DFT results

Q: What does GGA-PBEsol give for ordered Hf$_2$Zr$_{0.5}$Ti$_{0.5}$Sn in I4/mmm?
A: The elastic constant C33 is 147.4 GPa, the elastic constant C44 is 85.94 GPa, the highest zone-centre vibration of the computed cell is 194.2 cm⁻¹, the energy of mixing from Zr5TiSn2 and Hf5TiSn2 in the I4/mmm structure is 4.298 meV/atom, the Poisson's ratio (Hill average) is 0.326 and the longitudinal speed of sound in a polycrystal is 4.031 km/s.

Q: What does GGA-PBEsol give for CSi$_2$Sn$_5$ in P3m1?
A: The calculated band gap is 0.0 eV.

Task: estimate the optB88-vdW result for Co$_2$NbTi in Fm-3m.
Answer: lowest optical phonon at the zone centre (negative if imaginary) 171.5 cm⁻¹

Q: What does r²SCAN give for HfIrSn in F-43m?
A: The elastic constant C44 is 44.27 GPa, the Poisson's ratio (Hill average) is 0.361, the longitudinal speed of sound in a polycrystal is 4.198 km/s, the transverse speed of sound in a polycrystal is 1.959 km/s and the elastic Debye temperature is 237.7 K.